Computed values

Calculations on orthorhombic CaBiO2I [Cmcm] with MACE-MPA-0 (machine-learned potential) yield a G_Hill of 16.26 GPa, a polycrystalline Young's modulus (Hill) of 43.43 GPa, an isotropic Poisson ratio (VRH) of 0.335, a polycrystalline longitudinal sound velocity of 3.276 km/s, an aggregate shear-wave velocity V_S of 1.631 km/s and a Debye temperature Θ_D from the average sound velocity of 194.0 K.
With PET-OMAD-S (machine-learned potential), we obtain for hexagonal TiVInC [P-6m2] a G_Hill of 88.16 GPa, a polycrystalline Young's modulus (Hill) of 217.6 GPa, an elastic tensor component C11 of 252.1 GPa, an elastic tensor component C12 of 69.49 GPa, an elastic tensor component C13 of 84.55 GPa and an elastic tensor component C33 of 245.1 GPa.
Calculations on cubic Sr3InO [Pm-3m] with SevenNet-l3i5 (machine-learned potential) yield a G_Hill of 21.18 GPa, a polycrystalline Young's modulus (Hill) of 53.50 GPa, an elastic tensor component C11 of 61.99 GPa, an elastic tensor component C12 of 25.45 GPa, an elastic tensor component C44 of 23.37 GPa and an isotropic Poisson ratio (VRH) of 0.263.
With SevenNet-l3i5 (machine-learned potential), we obtain for trigonal Cu3Rh2Pt [P3m1] a G_Hill of 61.25 GPa, a polycrystalline Young's modulus (Hill) of 166.6 GPa, an elastic tensor component C11 of 320.5 GPa, an elastic tensor component C12 of 169.2 GPa, an elastic tensor component C13 of 130.6 GPa and an elastic tensor component C33 of 287.2 GPa.
Calculations on tetragonal NaLiTe [P4/nmm] with GGA-PBEsol yield a G_Hill of 14.87 GPa, a polycrystalline Young's modulus (Hill) of 37.23 GPa, an elastic tensor component C11 of 52.34 GPa, an elastic tensor component C12 of 6.85 GPa and an elastic tensor component C13 of 16.24 GPa.
Calculations on tetragonal Os4Al3Si [P4/mmm] with PET-OMat-S (machine-learned potential) yield a G_Hill of 108.9 GPa, a polycrystalline Young's modulus (Hill) of 283.6 GPa, an elastic tensor component C11 of 364.6 GPa, an elastic tensor component C12 of 183.4 GPa, an elastic tensor component C13 of 179.4 GPa and an elastic tensor component C33 of 340.1 GPa.
With rVV10, we obtain for triclinic Rh2Cl2I3Br [P1] a G_Hill of 10.20 GPa, a polycrystalline Young's modulus (Hill) of 26.73 GPa, a highest Γ-point phonon frequency of the simulation cell of 266.9 1/cm, an E_mix (ref. RhClI2 and RhClBr2, both C2/m) of 1.042 meV per atom and an isotropic Poisson ratio (VRH) of 0.310.
With MACE-MPA-0 (machine-learned potential), we obtain for cubic Pb2AlNbO6 [Fm-3m] a G_Hill of 76.65 GPa, a polycrystalline Young's modulus (Hill) of 198.3 GPa, an elastic tensor component C11 of 239.2 GPa, an elastic tensor component C12 of 120.4 GPa, an elastic tensor component C44 of 90.88 GPa and a highest Γ-point phonon frequency of the simulation cell of 758.1 1/cm.
With PET-OMAD-S (machine-learned potential), we obtain for LiInCu4 [F-43m] a G_Hill of 37.60 GPa, a polycrystalline Young's modulus (Hill) of 99.97 GPa, an elastic tensor component C11 of 135.2 GPa, an elastic tensor component C12 of 78.95 GPa, an elastic tensor component C44 of 45.68 GPa and an isotropic Poisson ratio (VRH) of 0.329.
With PET-MAD-S 1.6+D3(BJ) (machine-learned potential), we obtain for ZnMoN2 [P63/mmc] a G_Hill of 135.1 GPa, a polycrystalline Young's modulus (Hill) of 350.2 GPa, an elastic tensor component C11 of 566.4 GPa, an elastic tensor component C12 of 181.8 GPa, an elastic tensor component C13 of 148.3 GPa and an elastic tensor component C33 of 503.2 GPa.
With PET-MAD-S 1.6 (machine-learned potential), we obtain for orthorhombic BeHgS2 [Pmc2_1] a G_Hill of 32.52 GPa, a polycrystalline Young's modulus (Hill) of 85.06 GPa, an isotropic Poisson ratio (VRH) of 0.308, a polycrystalline longitudinal sound velocity of 4.471 km/s, an aggregate shear-wave velocity V_S of 2.355 km/s and a Debye temperature Θ_D from the average sound velocity of 291.9 K.
Calculations on InGa2AlSb4 [Amm2] with MACE-MPA-0 (machine-learned potential) yield a G_Hill of 22.99 GPa, a polycrystalline Young's modulus (Hill) of 59.29 GPa, an isotropic Poisson ratio (VRH) of 0.290, a theoretical Vickers hardness (H_v, empirical model) of 3.471 GPa, a polycrystalline longitudinal sound velocity of 3.905 km/s and an aggregate shear-wave velocity V_S of 2.125 km/s.